DFT results

## Cd$_{2}$Zn$_{2}$TeSe$_{3}$ (#5)
r²SCAN with spin-orbit coupling results
linear coefficient of the conduction edge's spin splitting in r2SCAN: 0.04 eV Å
share of Rashba's pattern in the conduction edge's spins in r2SCAN: 0.00 %
valley splitting of the valence edge in r2SCAN: 0.000 meV